First-principles data

monoclinic Fe3Co2Ni7 (space group C2), +2% biaxial strain in the (001) plane by MEAM (force field) → energy relative to the unstrained cell 9.678 meV/atom, mean in-plane stress, positive in tension 6.546 GPa
tetragonal TaNi4Al5 (space group P4/mmm), +1.5% biaxial strain in the (001) plane by r2SCAN (remark: doubtful) → energy relative to the unstrained cell 3.592 meV/atom
rhombohedral HgZn3STe3 (space group R3m), +1.5% biaxial strain in the (0001) plane by r2SCAN → strain normal to the (0001) plane -0.967 %
monoclinic CoCu6 (space group C2/m) by PBEsol → volume 11.2 Å³/atom